When a two-dimensional structure of Pt4S2Se3Te3 is calculated with r²SCAN+D3(BJ) (remark: doubtful), the E_vac − E_VBM is 4.37 eV.

We ran GAM on a neutral Sn-on-Se antisite defect (Sn_Se) (next to 2 Ge and 1 Sn) in a sheet of Ge6SnSe8 (30-atom supercell) and found that its E_vac − E_VBM is 4.71 eV.

We ran LAK on a (100) slab of Cs2MgCl4 [I4/mmm] (t_film = 12.6 Å) and found that its E_vac − E_VBM is 6.06 eV.

We ran mTASK on a (11-20) slab of FrK2H3 [P-3m1] (t_film = 8.3 Å) and found that its E_vac − E_VBM is 3.54 eV.